Calculations on RuO4 adsorbed on a full inhibitor layer of bis(dimethylamino)dimethylsilane (bound by SiMe2(NMe2)2 → SiC6H17N2* + ½ H2; 1.9 per nm²), less one molecule per cell, on bare Ru(0001) surface (1.57 nm² cell) with optB88-vdW//r2SCAN+rVV10 (remark: not checked against measurements) yield a molecular ΔE_ads (negative for binding) of -4.46 eV.
Calculations on bis(ethylcyclopentadienyl)ruthenium adsorbed on a full inhibitor layer of acetylacetone (enol) (bound by Hacac → C5H7O2* + H*; 0.7 per nm²) on amorphous SiO₂ with 4.1 OH per 100 Å² of surface (1.45 nm² cell) with HSE06-D3(BJ)//r2SCAN+rVV10 (remark: not checked against measurements; one patch of a glass that a learned potential made; the slab has a lower form) yield a molecular ΔE_ads (negative for binding) of -1.15 eV.
Calculations on MoCl5 adsorbed on a full inhibitor layer of dichlorodimethylsilane (bound by SiMe2Cl2 + H* → SiC2H6Cl* + HCl; 2.6 per nm²), less one molecule per cell, on amorphous Si₃N₄ surface with 4.3 NH₂ nm⁻² and 4.3 NH nm⁻² (1.16 nm² cell) with HSE06-D3(BJ)//r2SCAN+rVV10 (remark: not checked against measurements; one patch of a glass that a learned potential made; the slab has a lower form) yield a molecular ΔE_ads (negative for binding) of -1.39 eV.
Calculations on H2 adsorbed on a full inhibitor layer of trimethoxy(propyl)silane (bound by Si(nPr)(OMe)3 → SiC5H13O2* + CH2O* + ½ H2; 2.0 per nm²) on bare W(110) surface (1.48 nm² cell) with optB88-vdW//r2SCAN+rVV10 (remark: r2SCAN+rVV10 missed its lab check on layers' densities and losses; the reference surface relaxed to a lower form) yield a molecular ΔE_ads (negative for binding) of -0.08 eV.